Formula, Space group, Functional, Orbital magnetic moment of iron with spins along c [μ_B], Orbital moment of Sc for a-axis magnetisation [μ_B], Orbital moment of Fe for a-axis magnetisation [μ_B]
B2FeRh5Sc2, P4/mbm, r²SCAN + SOC, 0.053, -0.006, 0.055